Computed values

| Formula | Symmetry | Theory | Result |
|---|---|---|---|
| AuAl | Pnma | r²SCAN | DOS at EF with SOC 0.24 per eV per atom |
| Pt7Ge2B2 | Cmmm | r²SCAN | unscreened Drude plasma energy 4.92 eV; minimum unscreened ħω_p over polarizations 4.48 eV; energy of the lowest-lying plasmon 16.82 eV; negative of the ratio of the real to the imaginary part of the permittivity at 633 nm 0.02; absorptance averaged over the solar spectrum in the opaque limit 39 %; visible transmittance T_vis at a film thickness of 10 nm 19 % |
| Sr12Co10O27 | P1 | r2SCAN+U shifted to the HSE06 gap | theoretical E_onset − Eg 0.20 eV; direct optical absorption onset E_onset at 10 μm⁻¹ 3.43 eV; α at 589 nm (direct transitions only) 0.00 per μm; ideal solar cell efficiency for a 0.5 μm thick absorber with direct absorption only 10.3 % |
| C38H20F12N4O4Pd2 | P-1 | r2SCAN+rVV10 | formation energy from the elements -0.39 eV per atom |
| TaNi15Sb4 | P4/mmm | r²SCAN | magnetic moment 0.12 Bohr magnetons per atom |
| Mn3CoIr12 | P4/mmm | r²SCAN | magnetic moment 0.00 Bohr magnetons per atom |
| CaB2TeO6 | R-3 | r²SCAN | K/G 2.33; compressional wave velocity 6.77 km/s; vt 3.54 km/s; mean sound velocity vm 3.96 km/s; TD 518 K; κL,min 1.5 W/mK |
| NiPdSb6 | C2/m | r2SCAN+rVV10 | average volume of nickel atoms by Bader partitioning 14.2 Å3; average volume of palladium atoms by Bader partitioning 20.1 Å3; average volume of antimony atoms by Bader partitioning 27.6 Å3 |